With SevenNet-0 (machine-learned potential), we obtain for a (100) slab of Ti2Ag3 [P4/nmm] (10.0 Å thick film) an E_surf of 1.2 J/m².